Calculated properties

compound; space group; system; theory; surface energy per unit area [J/m^2]
Li3Sr2NbN4; Pnnm; (001) surface, ending in Li2SrN2 over Li2Sr2Nb2N4; r2SCAN meta-GGA; 1.32
AsNbSi; P4/nmm; (1 0 0) slab, AsNbSi termination above AsNbSi; r2SCAN meta-GGA; 1.96